Computed values

orthorhombic ordered Mg₀.₅Hg₀.₅Te [Pmn2₁] was studied in GW (G0W0 from r²SCAN), where its calculated band gap equals 1.55 eV.
Within HSE06, monoclinic ordered KBr₀.₂Cl₀.₈ [C2/m] is found to have a calculated band gap of 6.06 eV.
tetragonal Na₂TlGaSe₄ (sodium thallium gallium selenide) [I-42m] was studied in HSE06, where its calculated band gap equals 1.99 eV.
Rb3Ca2Br7 [I4/mmm] was studied in HSE06, where its calculated band gap equals 5.33 eV.